crystal & space group & system & theory & isotropic ¹⁴N hyperfine coupling a [MHz] & axial ¹⁴N hyperfine coupling b (A∥ = a + 2b) [MHz] & quadrupole coupling eQVzz/h of ¹⁴N [MHz] & net spin on the atom (in its Voronoi cell) [electrons] \\
\hline
wurtzite AlN & P63mc & Hg on Al's site, charge +1, spin 1, about Cs symmetry, nucleus: N with 3 Al at 1.85 to 1.90 Å and 1 Hg at 2.11 Å, 3.52 Å from the atom with the most spin, mean of 2 alike & PBEsol on HSE06 geometries & 1.16 & 3.20 & 2.63 & 0.167 \\